First-principles data

Formula; Space group; Method; Remark; Mixing energy relative to WSe2 and WS2 in the P63/mmc structure [meV/atom]
W4SeS7; Cm; GFN1-xTB (tight binding); doubtful: it includes the strain energy of another functional's geometry; -6.428
monoclinic W4Se7S; #8; DFT (LDA); doubtful: it includes the strain energy of another functional's geometry; 3.265